First-principles data

When a lone Ru adatom on an Al-doped Ru(0001) surface (1/4 of top-layer sites substituted) is calculated with PBEsol (remark: functionals disagree on its spin; the added element's arrangement is assumed), the dTS(ad–Ru), shortest, lowest-barrier hop is 2.25 angstrom, the Δz from the clean surface's topmost atom, at the saddle point of the hop with the lowest activation energy is 1.57 angstrom, the Bader charge at the saddle point for the most favorable hop is -0.51 e and the magnitude of the Hirshfeld atomic spin population N↑ − N↓ of the adatom at the easiest hop's saddle point is 0.00 μB.